V_Sr[0] in FrSrF3 (space group Pm-3m, cubic) (35-atom cell, from the pure elements) was studied in r2SCAN+rVV10, where its E_f equals 14.74 eV.

Within LDA, Ge_i[0] in ordered Ge0.125Si0.875 (space group P1, triclinic) (32-atom cell, Si-rich) (remark: doubtful: it includes the strain energy of another functional's geometry) is found to have an E_f of 3.23 eV.

Within r²SCAN, a neutral Si vacancy (site 1 of 5) in GeSi11 (space group P31m) (36-atom cell, Ge-rich) is found to have an E_f of 3.86 eV.

Within HSE, Ba_i[0] in Ba3Ti2PbO9 (space group P-3m1, trigonal) (30-atom cell, from the pure elements) is found to have an E_f of 5.10 eV.